{"formula": "amorphous SiO2 with 4.1 OH per nm², carrying the product of O-H* + Ru(acac)2(CO)2 → O-Ru(acac)(CO)2* + Hacac", "case": "H2 adsorbed, 1.45 nm² cell", "xc": "r2SCAN+rVV10", "remark": "one patch of a glass that a learned potential made; the precursor's own reaction is doubtful; the slab has a lower form", "μ_cell(after adsorption) − μ_cell(before adsorption), positive for the positive end outward [e Å]": 0.43, "ZPE correction to E_ads [eV]": 0.18, "adsorption entropy from harmonic vibrational frequencies at 250 °C and 1 bar [J/(mol K)]": -124}
{"formula": "amorphous HfO2 with 6.7 OH/nm²", "case": "reaction Hf(NMe2)4 → HfC8H24N4(H)* (in which the surface's O-H bond parts, with what it took from the surface in brackets; Hf(NMe2)4 = tetrakis(dimethylamido)hafnium) at a full inhibitor layer of imidazole (bound by imidazole + OH* → C3H3N2* + H2O; 3.3 per nm²), less one molecule per cell,, 1.19 nm² cell, gas at 10 Pa", "xc": "transition-state theory on ωB97M-V//r2SCAN+rVV10", "remark": "not checked against measurements; from a constrained structure, not a true saddle; one patch of a glass that a learned potential made; with estimated vibrations", "lg(k/s⁻¹) for the reaction starting from the adsorbed state, 250 °C": 11.7}
{"formula": "bare Co(0001)", "case": "reaction MoCl5 → MoCl4* + Cl* at a full inhibitor layer of butanethiol (bound by BuSH → C4H9S* + ½ H2; 6.1 per nm²), 1.47 nm² cell, gas at 10 Pa", "xc": "transition-state theory on optB88-vdW//r2SCAN+rVV10", "remark": "not checked against measurements; a surface atom is drawn up, over an unknown barrier; from a constrained structure, not a true saddle; the adsorbed precursor is ionized, so this holds only at about one per cell; the final products' energy is unknown; with estimated vibrations", "lg(r_net / s⁻¹) per site, competing pathways excluded, T = 250 °C": -21.1, "lg(r_net / s⁻¹) per site, competing pathways excluded, T = 400 °C": -16.6, "lg(r_net / s⁻¹) per site, competing pathways excluded, T = 550 °C": -13.7}
{"formula": "amorphous Al2O3 with 7.2 OH/nm²", "case": "reaction O-H* + MoCl5 → O-MoCl4* + HCl at a full inhibitor layer of pinacolborane (bound by HBpin + H* → BC6H12O2* + H2; 2.7 per nm²), less one molecule per cell,, 1.11 nm² cell, gas at 10 Pa", "xc": "transition-state theory on r2SCAN+rVV10", "remark": "not checked against measurements; one patch of a glass that a learned potential made; the slab has a lower form; with estimated vibrations", "lg(r_net / s⁻¹) per site, competing pathways excluded, T = 250 °C": 0.7, "lg(r_net / s⁻¹) per site, competing pathways excluded, T = 400 °C": 0.1, "lg(r_net / s⁻¹) per site, competing pathways excluded, T = 550 °C": -0.3}
{"formula": "O-terminated TiN(111) with 1 ML O on the sites of the next N layer and H on 1/3 of the O atoms", "case": "reaction O-H* + Hf(NMe2)4 → O-Hf(NMe2)3* + HNMe2 (Hf(NMe2)4 = tetrakis(dimethylamido)hafnium) at a full inhibitor layer of 3-hexyne (bound by hexyne + H* → C6H11*; 3.1 per nm²), 1.62 nm² cell", "xc": "r2SCAN+rVV10", "remark": "not checked against measurements; from a constrained structure, not a true saddle", "apparent activation energy relative to the separated reactants [eV]": 4.83, "energy barrier with respect to the adsorbed state [eV]": 5.53}
{"formula": "pristine Cu(100)", "case": "reaction MoCl5 → MoCl4* + Cl* at a full inhibitor layer of (dimethylamino)trimethylsilane (bound by SiMe3(NMe2) → SiC5H14N* + ½ H2; 2.0 per nm²), 1.01 nm² cell, gas at 10 Pa", "xc": "transition-state theory on optB88-vdW//r2SCAN+rVV10", "remark": "not checked against measurements; an unconfirmed saddle; the adsorbed precursor is ionized, so this holds only at about one per cell; with estimated vibrations", "lg(k/s⁻¹) for the reaction starting from the adsorbed state, 400 °C": 12.6}
{"formula": "bare W(110)", "case": "tris(cyclopentadienyl)lanthanum adsorbed on a full inhibitor layer of butanethiol (bound by BuSH → C4H9S* + ½ H2; 6.1 per nm²), 1.48 nm² cell, gas at 10 Pa", "xc": "transition-state theory on optB88-vdW//r2SCAN+rVV10", "remark": "not checked against measurements; with estimated vibrations", "common logarithm of the fraction of sites occupied by the intact molecule at equilibrium at 250 °C, disregarding reactions": -6.7}
{"formula": "hydroxylated h-La2O3(0001) with 10.0 OH nm⁻²", "case": "reaction O-H* + Ru(EtCp)2 → O-Ru(EtCp)* + EtCpH (Ru(EtCp)2 = bis(ethylcyclopentadienyl)ruthenium), 1.20 nm² cell", "xc": "r2SCAN+rVV10", "remark": "not checked against measurements; the slab has a lower form; the surface has many forms, and lower ones may exist", "ΔE_rxn (separated reactants → adsorbed products) [eV]": 0.87, "reaction energy from the separated reactants to the separated products [eV]": 1.72, "desorption energy of the gaseous by-product [eV]": 0.84}
{"formula": "amorphous WO3 with 4.1 OH per nm² (a model of tungsten's native oxide)", "case": "reaction [C4H9O3P]H* + HfCl4 → [C4H9O3P]HfCl3* + HCl at a full inhibitor layer of butylphosphonic acid (bound by BuPO3H2 + OH* → PC4H10O3* + H2O; 1.4 per nm²), 1.46 nm² cell", "xc": "ωB97M-V//r2SCAN+rVV10", "remark": "not checked against measurements; one patch of a glass that a learned potential made", "reaction energy from the separated reactants to the separated products [eV]": -0.89}
{"formula": "pristine Ru(0001)", "case": "reaction Ru(EtCp)2 → C14H17Ru* + H* (by C-H scission; Ru(EtCp)2 = bis(ethylcyclopentadienyl)ruthenium) at a full inhibitor layer of 1,3-diisopropylimidazol-2-ylidene (bound by IiPr → C9H15N2* + ½ H2; 1.9 per nm²), 1.57 nm² cell, gas at 10 Pa", "xc": "transition-state theory on r2SCAN+rVV10", "remark": "not checked against measurements; assumes that the H is carried off; with estimated vibrations", "lg(r_net / s⁻¹) per site, competing pathways excluded, T = 150 °C": -5.4, "lg(r_net / s⁻¹) per site, competing pathways excluded, T = 250 °C": -4.7, "lg(r_net / s⁻¹) per site, competing pathways excluded, T = 350 °C": -4.1}
{"formula": "pristine Mo(110)", "case": "reaction InCp → C5H4In* + H* (by C-H scission; InCp = (cyclopentadienyl)indium) at a full inhibitor layer of aniline (bound by aniline → C6H6N* + ½ H2; 2.6 per nm²), 1.54 nm² cell", "xc": "rev-vdW-DF2//r2SCAN+rVV10", "remark": "not checked against measurements; the inhibitors move aside, over an unknown barrier", "ΔE_rxn (separated reactants → adsorbed products) [eV]": 0.05}
{"formula": "pristine Pt(111)", "case": "reaction Hf(NMe2)4 → Hf(NMe2)3* + NMe2* (Hf(NMe2)4 = tetrakis(dimethylamido)hafnium) at a full inhibitor layer of butylphosphonic acid (bound by BuPO3H2 → PC4H10O3* + ½ H2; 4.8 per nm²), 1.67 nm² cell, gas at 10 Pa", "xc": "transition-state theory on optB88-vdW//r2SCAN+rVV10", "remark": "not checked against measurements; a surface atom is drawn up, over an unknown barrier; from a constrained structure, not a true saddle; the inhibitors move aside, over an unknown barrier; with estimated vibrations", "lg(k/s⁻¹) for the reaction starting from the adsorbed state, 250 °C": -23.3}